Ag3SnSr4 (#25) by DFT (r2SCAN) (remark: metallic, and in good metals electrons carry most of the heat) -> Pugh's ductility index (B/G) 2.07, P-wave velocity V_P 3.16 km s⁻¹, shear wave velocity 1.71 km s⁻¹, Debye sound velocity v_D 1.91 km s⁻¹, Debye temperature θ_D 178 K, lower limit of lattice thermal conductivity 0.36 W m⁻¹ K⁻¹
Er5NiPb3 (#193) by DFT (r2SCAN) (remark: metallic, and in good metals electrons carry most of the heat) -> Pugh's ductility index (B/G) 1.75, P-wave velocity V_P 3.29 km s⁻¹, shear wave velocity 1.87 km s⁻¹, Debye sound velocity v_D 2.08 km s⁻¹, Debye temperature θ_D 209 K, lower limit of lattice thermal conductivity 0.45 W m⁻¹ K⁻¹